Computed values

crystal & space group & case & functional & remark & specific surface energy [J m-2] & experimental value \\
\hline
fluorite-type Al$_{2}$Cu & - & (110)-oriented surface, slab thickness = 8.2 Å & GGA-PBE & - & 1.29 & - \\
cubic Li$_{2}$O & Fm$\bar{3}$m & (111)-oriented surface, slab thickness = 10.5 Å & GGA-PBE & doubtful: it includes the strain energy of another functional's geometry & 0.50 & - \\
Al2CTe & R3m & (11-20) surface, 9.1 Å film & PET-MAD-S 1.6 (machine-learned potential) & - & 0.49 & - \\
w-BN & P6$_{3}$mc & (10$\bar{1}$0)-oriented surface, slab thickness = 6.6 Å & GGA-PBEsol & - & 0.35 & - \\
In3PAsSb & Imm2 & (010) surface, 8.7 Å film & GGA-PBE & doubtful: it includes the strain energy of another functional's geometry & 0.40 & - \\
cubic Na$_{2}$CdSi & F$\bar{4}$3m & (110)-oriented surface, slab thickness = 4.9 Å & MACE-MPA-0 (machine-learned potential) & - & 0.23 & - \\
AlInO3 & R3c & (11-20) surface, 7.7 Å film & LDA & doubtful: it includes the strain energy of another functional's geometry & 1.62 & - \\
orthorhombic TaPtAl$_{2}$ & Pmc2$_{1}$ & (010)-oriented surface, slab thickness = 17.0 Å & r²SCAN & doubtful: it includes the strain energy of another functional's geometry & 2.39 & - \\
NiFe & Pmma & (001) surface, 17.2 Å film & vdW-DF2 & doubtful: it includes the strain energy of another functional's geometry & 1.77 & - \\
alpha-SnS & - & (010)-oriented surface, slab thickness = 4.0 Å & GGA-PBEsol & doubtful: it includes the strain energy of another functional's geometry & 0.36 & - \\
beta-Si$_{3}$N$_{4}$ & - & (0001)-oriented surface, slab thickness = 4.4 Å & PET-OMAD-S (machine-learned potential) & - & 2.96 & Si3N4 (phase not stated): mean surface energy = 1.8 J/m² (clean powder) \\
tetragonal HfCuGe & I4/mmm & (001)-oriented surface, slab thickness = 13.3 Å & LDA & doubtful: it includes the strain energy of another functional's geometry & 2.05 & - \\